With hybrid DFT (HSE06), we obtain for ZrMo2O8 (C2/c) a theoretical E_g^dir of 4.446 eV.